{"compound": "cerium diphosphide", "space_group": "P21/c, no. 14", "method": "r2SCAN meta-GGA", "DOS at E_F [per eV per atom]": 0.32}
{"compound": "GaRbS2", "space_group": "C2/c, no. 15", "method": "r2SCAN+rVV10", "conduction-band effective mass [m0]": 0.33}
{"compound": "cobaltaustinite (AsCaCoHO5)", "method": "r2SCAN+U", "B_0 [GPa]": 99}
{"compound": "O5PoRa2", "space_group": "C2/c, no. 15", "method": "r2SCAN meta-GGA", "shortest Po–O distance [Å]": 2.01, "shortest Ra–O distance [Å]": 2.70}
{"compound": "Pd9PtTi2", "space_group": "P4/mmm, no. 123", "method": "r2SCAN meta-GGA", "Re(ε) at 633 nm": -7.2, "Im(ε) at 633 nm": 37}
{"compound": "C2H7CmO8S", "space_group": "P-1, no. 2", "method": "r2SCAN+rVV10", "C 2p orbital occupancy per atom": 2.4, "occupied C 2p band centre relative to the VBM [eV]": -4.72, "O 2p orbital occupancy per atom": 4.8, "occupied O 2p band centre relative to the VBM [eV]": -3.45, "S 3p orbital occupancy per atom": 1.2, "occupied S 3p band centre relative to the VBM [eV]": -6.37}
{"compound": "Li4O6PtRu", "space_group": "C2, no. 5", "method": "r2SCAN meta-GGA", "average Bader volume of Li [Å^3]": 2.9, "average Bader volume of Pt [Å^3]": 12.2, "average Bader volume of Ru [Å^3]": 10.5, "average Bader volume of O [Å^3]": 12.5}
{"compound": "ZrAuZnGa", "space_group": "Pmmm", "method": "r2SCAN meta-GGA", "Zr-4d N(E_F) per eV per Zr atom": 1.04, "Au-5d N(E_F) per eV per Au atom": 0.15, "Zn-3d N(E_F) per eV per Zn atom": 0.010, "Ga-4s N(E_F) per eV per Ga atom": 0.011, "Ga-4p N(E_F) per eV per Ga atom": 0.25}